Task: estimate the SOGGA result for B3GaN2P2 (Imm2, No. 44).
Answer: directionally averaged hole effective mass (harmonic mean) 1.306 m0

Q: What does rVV10 give for InS3Sc (P21/m, No. 11) (uniaxially strained by +0.75% along [010])?
A: The energy relative to the unstrained structure is 0.328 meV atom⁻¹ and the applied uniaxial stress (σ > 0 for tension) is 0.559 GPa.

Q: What does TM give for trigonal barium disilicide (at 0.5 GPa)?
A: The near-Fermi-level density of states (DOS, window half-width ≈ 0.2 eV) is 0.406 states/eV per atom and the average Fermi velocity is 5.813 10⁵ m/s.

Q: What does PBEsol give for BiKMg (P4/nmm, No. 129)?
A: The frequency of the highest optical mode at Γ in the computed cell is 248.8 1/cm.

Q: What does PBEsol give for MoSiC2 (R3m)?
A: The orientation-averaged ρλ product is 18.85 10⁻¹⁶ Ω m², the basal-plane ρλ is 15.12 10⁻¹⁶ Ω m², the out-of-plane (c-axis) ρλ product is 37.23 10⁻¹⁶ Ω m², the Poisson's ratio (Hill) is 0.308, the polycrystalline P-wave velocity is 8.138 km/s and the S-wave velocity of the polycrystalline material is 4.283 km/s.

Q: What does PBEsol+D3 give for AlAs3Ga3P (Pmm2, No. 25) (uniaxially strained by +1.5% along [010])?
A: The average volume per atom is 22.3 Å3/atom.

Task: estimate the r²SCAN result for B27 titanium monosilicide.
Answer: average volume per atom 14.7 Å3/atom

Task: estimate the Stillinger-Weber (force field) result for Cd2HgSTe3Zn (Amm2, No. 38).
Answer: S-wave velocity of the polycrystalline material 1.802 km/s and elastic Debye temperature θ_D 193.8 K